First-principles data

We ran r2SCAN+rVV10 on C12H12Cl3N2Sb (space group P-1, #2) and found that its electric field gradient Vzz at Sb is -16.0 ×10²¹ V/m², its EFG asymmetry (Sb) is 0.48, its Sb quadrupolar coupling constant CQ (absolute value) is 210 MHz and its highest pure quadrupole resonance frequency of antimony is 60.4 MHz.

We ran r²SCAN on Mo2ThCsO8Cl (space group P21/c, #14) and found that its electric field gradient Vzz at Cs is 4.59 ×10²¹ V/m², its EFG asymmetry (Cs) is 0.79, its Cs quadrupolar coupling constant CQ (absolute value) is 0.381 MHz, its highest pure quadrupole resonance frequency of cesium is 0.076 MHz, its electric field gradient Vzz at Th is 27.0 ×10²¹ V/m² and its EFG asymmetry (Th) is 0.55.